alpha-AlAsO<sub>4</sub>, start: r²SCAN by GW (G0W0@r2SCAN) => calculated band-gap energy 8.01 eV
TmLaO<sub>3</sub> [Pnma, No. 62] by HSE06 (remark: 4f levels left out) => calculated E<sub>g</sub>^dir 6.45 eV, calculated E<sub>g</sub> (with SOC) 6.42 eV
Bi<sub>2</sub>TbO<sub>4</sub>Br [P4/mmm, No. 123] by r2SCAN+D4 => D<sub>calc</sub> 8.67 g cm⁻³, formation energy ΔE<sub>cp</sub> relative to the most competing phases -86 meV/atom
Mn<sub>2</sub>RaAs<sub>2</sub> [I4/mmm, No. 139] by r²SCAN => D<sub>calc</sub> 6.62 g cm⁻³, formation energy ΔE<sub>cp</sub> relative to the most competing phases -194 meV/atom, cohesive energy (E<sub>coh</sub>) 3.68 eV per atom
Ti3Nb13 [Pm-3m], interstitial H by r²SCAN => E<sub>bind</sub> (single H interstitial) 0.59 eV, volume change on inserting one H atom 2.6 Å3, change in total cell magnetisation on addition of one hydrogen atom -6.29 Bohr magnetons
GaAgHf [P-6m2, No. 187] by r²SCAN => shear modulus G 64 GPa, Young modulus 165 GPa
Ca8N5 [F-43m], (211) surface by r2SCAN+rVV10 => surface energy γ 0.92 J m⁻²
orthorhombic TaBiO<sub>4</sub>, neutral point defect Vac<sub>O</sub>, in the oxygen-rich limit by r2SCAN0 => formation energy E<sub>f</sub> 4.46 eV
Mg3CdS4 [P-43m] by a fit to the RPA's screening (on r2SCAN's bands) => inverse screening radius 1.21 Å⁻¹
InCdIr [Pmmm, No. 47] by r²SCAN => D<sub>calc</sub> 10.94 g cm⁻³, formation energy ΔE<sub>cp</sub> relative to the most competing phases -22 meV/atom, cohesive energy (E<sub>coh</sub>) 3.74 eV per atom, density of states at the Fermi energy 0.31 per eV per atom
Pd<sub>4</sub>SiSb [Pnma, No. 62] by r²SCAN => lowest formation energy of an A<sub>B</sub> + B<sub>A</sub> antisite defect pair 0.62 eV
MgCd2Se2S [Imm2], (312) surface by r2SCAN+rVV10 => surface energy γ 0.56 J m⁻²